Calculated properties

Calculations on monoclinic RbKMoCl<sub>4</sub>Br<sub>2</sub> [C2, monoclinic] (+1.2% uniaxial strain parallel to [001]) with HISS yield a largest local magnetic moment (spin contribution) of 1.569 Bohr magnetons.

Calculations on BaSrIn4O8 [Pm] (at 8 GPa) with DFT-PBEsol yield an electron effective mass of 0.32 m0.